Simulation summary

ωB97M-V//r²SCAN+rVV10 gives bis(N,N'-diisopropylacetamidinato)cobalt adsorbed on a full inhibitor layer of (dimethylamino)trimethylsilane (bound by SiMe3(NMe2) + H* → SiC3H9* + C2H7N; 2.8 per nm²), less one molecule per cell, on amorphous SiO₂ film surface with an areal OH density of 4.1/nm² (1.45 nm² cell) (remark: not checked against measurements; one patch of a glass that a learned potential made; the slab has a lower form) an adsorption energy for molecular (undissociated) adsorption, negative if favourable of -0.93 eV.
rev-vdW-DF2//r²SCAN+rVV10 gives (2,4-dimethylpentadienyl)(ethylcyclopentadienyl)ruthenium adsorbed on a full inhibitor layer of acetic acid (bound by AcOH → C2H3O2* + ½ H2; 6.7 per nm²), less one molecule per cell, on clean (111) facet of Cu (1.48 nm² cell) (remark: not checked against measurements) an adsorption energy for molecular (undissociated) adsorption, negative if favourable of -0.60 eV.
rev-vdW-DF2//r²SCAN+rVV10 gives HfCl4 adsorbed on a full inhibitor layer of benzenethiol (bound by PhSH → C6H5S* + ½ H2; 2.0 per nm²) on clean (110) facet of W (1.48 nm² cell) (remark: not checked against measurements) an adsorption energy for molecular (undissociated) adsorption, negative if favourable of -0.64 eV.
optB88-vdW//r²SCAN+rVV10 predicts that H2 adsorbed on a full inhibitor layer of butylphosphonic acid (bound by BuPO3H2 + OH* → PC4H10O3* + H2O; 1.4 per nm²) on a-WO₃ with 4.1 OH/nm² (W native oxide model) (1.46 nm² cell) (remark: r2SCAN+rVV10 missed its lab check on layers' densities and losses; one patch of a glass that a learned potential made) has an adsorption energy for molecular (undissociated) adsorption, negative if favourable of -0.13 eV.
optB88-vdW//r²SCAN+rVV10 gives H2 adsorbed on AlN(0001), with NH2 on three in four of the top Al atoms and NH3 on the rest, carrying the product of N-H* + RuCp2 → N-Ru(C5H5)* + CpH (1.00 nm² cell) (remark: not checked against measurements; the polar slab has an unscreened field; the reference surface relaxed to a lower form) an adsorption energy for molecular (undissociated) adsorption, negative if favourable of -0.10 eV.
rev-vdW-DF2//r²SCAN+rVV10 gives tricarbonyl(trimethylenemethane)ruthenium adsorbed on a full inhibitor layer of acetylacetone (enol) (bound by Hacac + OH* → C5H7O2* + H2O; 2.5 per nm²) on model Ru native oxide: disordered RuO₂ overlayer on Ru(0001), 3.8 OH per nm² (1.57 nm² cell) (remark: not checked against measurements; its electronic state is in doubt; one patch of a glass that a learned potential made) an adsorption energy for molecular (undissociated) adsorption, negative if favourable of -0.83 eV.
RPBE//r²SCAN+rVV10 predicts that (cyclopentadienyl)tris(dimethylamido)hafnium adsorbed on TiN(111), with a full layer of F in the places of the next N (0.93 nm² cell) (remark: not checked against measurements) has an adsorption energy for molecular (undissociated) adsorption, negative if favourable of 0.52 eV.
r²SCAN+rVV10 predicts that tetrakis(dimethylamido)hafnium adsorbed on clean (110) facet of Ta (1.23 nm² cell) has an adsorption energy for molecular (undissociated) adsorption, negative if favourable of -3.52 eV.
r²SCAN+rVV10 gives Co(CO)3(NO) adsorbed on a full inhibitor layer of (dimethylamino)trimethylsilane (bound by SiMe3(NMe2) → SiC5H14N* + ½ H2; 1.9 per nm²) on clean (0001) facet of Ru (1.57 nm² cell) (remark: not checked against measurements; it binds more strongly between the inhibitors) an adsorption energy for molecular (undissociated) adsorption, negative if favourable of -0.41 eV.
optB88-vdW//r²SCAN+rVV10 predicts that H2 adsorbed on amorphous MoO3 with 4.1 OH per nm² (a model of molybdenum's native oxide), carrying the product of Ru(cymene)(chd) → Ru(cymene)* + chd (1.46 nm² cell) (remark: not checked against measurements; includes a rearrangement of the surface; one patch of a glass that a learned potential made; the precursor's own reaction is doubtful) has an adsorption energy for molecular (undissociated) adsorption, negative if favourable of -0.20 eV.
optB88-vdW//r²SCAN+rVV10 predicts that tricarbonyl(trimethylenemethane)ruthenium adsorbed on a full inhibitor layer of ethanol (bound by EtOH + OH* → C2H5O* + H2O; 4.5 per nm²) on monoclinic ZrO₂(1̄11), hydroxylated (4.5 bridging OH per nm²) (1.33 nm² cell) (remark: not checked against measurements) has an adsorption energy for molecular (undissociated) adsorption, negative if favourable of -0.67 eV.
rev-vdW-DF2//r²SCAN+rVV10 gives H2 adsorbed on product state of O-H* + Ru(cymene)(chd) → O-Ru(cymene)(chd·H)* on amorphous Ta₂O₅ with 4.7 OH per nm² (1.27 nm² cell) (remark: not checked against measurements; one patch of a glass that a learned potential made; the slab has a lower form) an adsorption energy for molecular (undissociated) adsorption, negative if favourable of -0.12 eV.
rev-vdW-DF2//r²SCAN+rVV10 predicts that MoCl5 adsorbed on dimerized Ge(100)-(2×1) surface saturated with one H atom per dimer atom (1.28 nm² cell) (remark: not checked against measurements; an electron probably moves on adsorption) has an adsorption energy for molecular (undissociated) adsorption, negative if favourable of -0.86 eV.
optB88-vdW//r²SCAN+rVV10 predicts that HfCl4 adsorbed on a full inhibitor layer of trimethoxy(propyl)silane (bound by Si(nPr)(OMe)3 → SiC6H15O3* + ½ H2; 1.4 per nm²) on clean (0001) facet of Co (1.47 nm² cell) (remark: not checked against measurements; the inhibitors move aside, over an unknown barrier) has an adsorption energy for molecular (undissociated) adsorption, negative if favourable of -2.51 eV.
r²SCAN+rVV10 predicts that HfCl4 adsorbed on a full inhibitor layer of 3-hexyne (bound by hexyne + H* → C6H11*; 2.8 per nm²), less one molecule per cell, on wurtzite CoO(0001) with 5.7 bridging OH per nm² (a model of cobalt's native oxide) (1.40 nm² cell) (remark: not checked against measurements; includes a rearrangement of the surface) has an adsorption energy for molecular (undissociated) adsorption, negative if favourable of -3.07 eV.
rev-vdW-DF2//r²SCAN+rVV10 predicts that bis(acetylacetonato)dioxomolybdenum adsorbed on a full inhibitor layer of bis(dimethylamino)dimethylsilane (bound by SiMe2(NMe2)2 + H* → SiC4H12N* + C2H7N; 1.8 per nm²), less one molecule per cell, on amorphous Al2O3 with 7.2 OH per nm² (1.11 nm² cell) (remark: not checked against measurements; crowded by its periodic images; one patch of a glass that a learned potential made; the slab has a lower form) has an adsorption energy for molecular (undissociated) adsorption, negative if favourable of -1.70 eV.
optB88-vdW//r²SCAN+rVV10 predicts that HfCl4 adsorbed on a full inhibitor layer of butyltrihydroxysilane (bound by Si(nBu)(OH)3 + OH* → SiC4H11O3* + H2O; 4.2 per nm²), less one molecule per cell, on amorphous HfO₂ film surface with an areal OH density of 6.7/nm² (1.19 nm² cell) (remark: not checked against measurements; one patch of a glass that a learned potential made; the reference layer relaxed to a lower form) has an adsorption energy for molecular (undissociated) adsorption, negative if favourable of -1.63 eV.
HSE06-D3(BJ)//r²SCAN+rVV10 gives bis(ethylcyclopentadienyl)ruthenium adsorbed on a full inhibitor layer of (3-aminopropyl)triethoxysilane (bound by APTES → SiC9H22NO3* + H*; 1.7 per nm²), less one molecule per cell, on amorphous Si3N4 with 4.3 NH2 and 4.3 NH per nm² (1.16 nm² cell) (remark: not checked against measurements; one patch of a glass that a learned potential made; the slab has a lower form) an adsorption energy for molecular (undissociated) adsorption, negative if favourable of -1.26 eV.
r²SCAN+rVV10 gives MoO2Cl2 adsorbed on a full inhibitor layer of aniline (bound by aniline → aniline*; 1.3 per nm²), less one molecule per cell, on clean (111) facet of Ir (1.59 nm² cell) (remark: not checked against measurements; a better pose may have been missed) an adsorption energy for molecular (undissociated) adsorption, negative if favourable of -2.65 eV.
optB88-vdW//r²SCAN+rVV10 predicts that MoO2Cl2 adsorbed on a full inhibitor layer of (dimethylamino)trimethylsilane (bound by SiMe3(NMe2) → SiC4H12N* + CH3*; 1.1 per nm²) on bare WC(0001), W-terminated (0.88 nm² cell) (remark: not checked against measurements) has an adsorption energy for molecular (undissociated) adsorption, negative if favourable of -3.66 eV.
ωB97M-V//r²SCAN+rVV10 gives tetrakis(dimethylamido)hafnium adsorbed on hydroxylated hexagonal La₂O₃(0001) (10.0 OH/nm²) (1.20 nm² cell) (remark: not checked against measurements; includes a rearrangement of the surface; the slab has a lower form; the surface has many forms, and lower ones may exist) an adsorption energy for molecular (undissociated) adsorption, negative if favourable of -2.15 eV.
rev-vdW-DF2//r²SCAN+rVV10 predicts that HfCl4 adsorbed on a full inhibitor layer of pyridine (bound by pyridine → C5H4N* + H*; 3.8 per nm²), less one molecule per cell, on bare C54-TiSi2(001) (1.57 nm² cell) (remark: not checked against measurements; includes a rearrangement of the surface; the slab has a lower form) has an adsorption energy for molecular (undissociated) adsorption, negative if favourable of -2.00 eV.
optB88-vdW//r²SCAN+rVV10 predicts that H2 adsorbed on amorphous TiO₂ with an OH density of 4.1 nm⁻² and an adsorbed O-Ru(dmpd)* left by O-H* + Ru(dmpd)2 with loss of Hdmpd (1.46 nm² cell) (remark: not checked against measurements; one patch of a glass that a learned potential made; the precursor's own reaction is doubtful) has an adsorption energy for molecular (undissociated) adsorption, negative if favourable of -0.38 eV.
r²SCAN+rVV10 predicts that tricarbonyl(trimethylenemethane)ruthenium adsorbed on a full inhibitor layer of (dimethylamino)trimethylsilane (bound by SiMe3(NMe2) + H* → SiC3H9* + C2H7N; 2.3 per nm²), less one molecule per cell, on hydroxylated rutile-type SnO₂(110) with 4.7 μ1-OH and 4.7 μ2-OH per nm² (1.29 nm² cell) (remark: not checked against measurements; sensitive to the slab's thickness) has an adsorption energy for molecular (undissociated) adsorption, negative if favourable of -0.71 eV.